Calculations on tetragonal Mn3CoSn4 (P4/mmm) with DFT-PBEsol yield a volume per atom of 16.7 Å^3/atom.
Calculations on tetragonal MgCo2Pb (P4/mmm) (in the unit cell of MgCo2Sn) with mBEEF yield an average DOS within approximately ±0.2 eV of the Fermi level of 0.555 states/eV per atom, a Fermi-surface average of vF of 4.505 10⁵ m/s, a spin polarization near the Fermi level of -8.28 % and a highest spin magnetic moment among all atomic sites of 0.773 μB.
Calculations on rhombohedral Ta7Cu6 (R-3m) ((0001)-plane biaxial strain: +1.5%) with PET-MAD-S 1.6 (machine-learned potential) yield a volume per atom of 15.2 Å^3/atom.
With PBEsol+DMFT, we obtain for tetragonal Fe2MnB2 (P4/mbm) a max. long-lived d moment (PM state) of 1.533 μB, a largest equal-time local magnetic moment of any d shell of 2.435 μB and a quasiparticle mass renormalization of 2.874.
With mBEEF, we obtain for tetragonal NdPd2Sn2 (I4/mmm) a theoretical bandgap energy of 0.00 eV.
Calculations on cubic Ru21B6Sn2 (Fm-3m) with MACE-MPA-0 (machine-learned potential) yield an isotropic aggregate VP of 6.329 km s⁻¹, a polycrystalline shear wave velocity of 3.160 km s⁻¹ and a Debye temperature from elastic constants of 452.3 K.
With DFT-PBEsol, we obtain for monoclinic Cu4CdAl (C2/m) a ΔHf of -0.06 eV atom⁻¹.
With rev-vdW-DF2, we obtain for monoclinic ZrPt2Se6 (C2/m) ((001)-plane biaxial strain: +1.2%) a volume per atom of 22.7 Å^3/atom.
Calculations on rhombohedral Hf2Re3Fe (R-3m) with SevenNet-l3i5 (machine-learned potential) (remark: without LO-TO splitting) yield a top zone-centre optical mode of 312 cm⁻¹.
With DFT-PBEsol, we obtain for rhombohedral Ca4CdPb2 (R-3m) (remark: without LO-TO splitting) a top zone-centre optical mode of 172 cm⁻¹.
With DFT-r2SCAN, we obtain for Cd4SnSe5 (I4/mmm) (on the lattice of Cd4SnS5) an average nearest-neighbor distance ⟨dNN⟩ of 2.729 Å and a mean bond length between the Se site and its 6 nearest neighbours of 2.766 Å.
With DFT-PBEsol, we obtain for LaRu2SiP (I4mm) a ΔHf of -1.03 eV atom⁻¹.
Calculations on trigonal Na2TeF6 (P-31m) (P-31m-ordered, unlike-pair fraction 67%) with DFT (LDA) yield a theoretical bandgap energy of 4.02 eV.
Calculations on rhombohedral VCo2Si3 (R3m) (+1% uniaxial strain parallel to [0001]) with DFT-PBEsol yield a volume per atom of 12.8 Å^3/atom.
With LAK, we obtain for MgNi2 (Fd-3m) a theoretical bandgap energy of 0.00 eV.
With DFT-PBEsol, we obtain for orthorhombic Mg3NbO4 (Cmmm) a Debye temperature from elastic constants of 731.4 K.
With rev-vdW-DF2, we obtain for Hf2PtS2Se4 (Cm) (-2% uniaxial strain along [001]) a me* of 1.32 m_0.
With MVS, we obtain for hexagonal LaCmBr3Cl3 (P-6) a total magnetic moment per atom of 0.88 μB per atom.
Calculations on C4H4GaI3N2 (P-1) (at 2 GPa) with HSE06+D3(BJ) yield a theoretical bandgap energy of 3.14 eV.
With DFT-r2SCAN, we obtain for monoclinic Ga6AlInAs7Sb (Cm) (-1% uniaxial strain parallel to [001]) a unit cell dimension a of 13.44 Å, a b of 8.184 Å, a unit cell dimension c of 6.988 Å, a ρ of 5.213 g/cm³, an average nearest-neighbor distance ⟨dNN⟩ of 2.472 Å and a shortest bond length from Sb to its first coordination sphere of 2.589 Å.
With PET-MAD-S 1.6 (machine-learned potential), we obtain for MgCu2O3 (Pmmn) (+1.5% shear strain between [100] and [001]) an elastic strain energy of 0.430 meV/atom and a shear stress τ of 0.913 GPa.
With DFT-r2SCAN, we obtain for orthorhombic Ta4Mo3Ir (Pmmm) ((001)-plane biaxial strain: +1.6%) a distance from tantalum to the furthest atom in its first coordination sphere of 2.824 Å and a relative change in the (001) interplanar spacing of -1.571 %.
Calculations on cubic YReNi4 (F-43m) with DFT (LDA) yield a total magnetic moment per atom of 0.46 μB per atom.
Calculations on rhombohedral Pb3Mg2Se2Te3 (R3m) with DFT-r2SCAN yield a volume per atom of 29.2 Å^3/atom.